Calculated properties

When monoclinic Sr2CuPBi in P21/m is calculated with r²SCAN, the mean distance between the Cu site and its first-shell neighbors is 2.170 angstrom.